First-principles data

1. Ni₅Co₄Fe₂Mn in Pmmm, uniaxial [001] strain of +2.4%: MEAM (force field) energy relative to the unstrained structure 3.368 meV/atom, uniaxial stress (tension positive) 4.060 GPa
2. TaWS8 in P422: DFT-PBE (remark: without LO-TO splitting) highest phonon wavenumber at q = 0 (without LO–TO splitting) 340 cm⁻¹